| compound | symmetry | case | method | remark | result |
|---|---|---|---|---|---|
| RhZr6As2 | P31m | neutral V_Zr center (14-fold site), 27 atoms per supercell, pure elements as reference | hybrid DFT (HSE06) | doubtful: it includes the strain energy of another functional's geometry | formation energy 2.70 eV |
| HfAgZn | P-62m | (10-10) surface, 6.7 Å film | hybrid DFT (HSE06) | doubtful: it includes the strain energy of another functional's geometry | surface energy 1.62 J/m² |
| Hg3STe2 | Imm2 | - | DFT (LDA) | - | volume 30.6 Å³ per atom |
| Pd2ScMg2 (11-20) | P-3m1 | thickness t = 9.0 Å | TM | - | density of states within about 0.2 eV of the Fermi level 0.581 states/eV per atom |
| Ba2AgB2O6 | C2/m | Si substituting for B, 1 in 6 | hybrid DFT (HSE06) | - | density of states within about 0.4 eV of the Fermi level 0.006 states/eV per atom |
| PdCo4Zr | F-43m | neutral V_Pd center, 24 atoms/cell | DFT (PBEsol) | - | density of states within about 0.4 eV of the Fermi level 1.285 states/eV per atom; spin polarisation near the Fermi level -63.62 %; net spin moment of the cell 21.48 μB; largest spin moment on one atom 1.490 μB |
| NbTaTl2O2Br8 | P1 | - | rev-vdW-DF2 | - | volume 27.1 Å³ per atom |
| TiSiO4 (001) | P-421m | thickness t = 5.7 Å | hybrid DFT (HSE06) | - | calculated band gap 4.38 eV |
| GaPdSc (10-10) | P-62m | thickness t = 6.3 Å | DFT (PBEsol) | - | work function 3.77 eV |
| wurtz-stannite CdCu2SiSe4 | - | Sn_Se center (site 2 of 3), 1/16 substitution | SevenNet-0 (machine-learned potential) | - | substitution energy 1.48 eV |
| CuIrRu | - | (101)-oriented slab, slab thickness of about 10 Å | HISS | - | density of states within about 0.2 eV of the Fermi level 0.624 states/eV per atom |
| GaFe8Hf3 | Cm | neutral Ga_Fe center (site 4 of 4), 36 atoms/cell | DFT (PBEsol) | - | mean outward shift of the defect site's first shell of neighbours 0.031 Å; largest shift of a host atom 0.079 Å |
| Zn2SiO4 | I-42d | Zr_Zn center, 1/8 substitution | SOGGA | - | substitution energy -1.49 eV |
| Ti3Al | I4/mmm | - | r2SCAN+SOC | - | density of states within about 0.4 eV of the Fermi level 1.000 states/eV per atom |
| lithium niobate-type ZnGeO3 | - | - | hybrid DFT (HSE06) | - | calculated widest gap near the Fermi level 3.683 eV; calculated gap between filled and empty levels 3.683 eV |
| CsBeBr3 | C2/m | Te substituting for Br (5-fold site), 1 in 24 | DFT (PBEsol) | - | net spin moment of the cell 1 μB; largest spin moment on one atom 0.347 μB |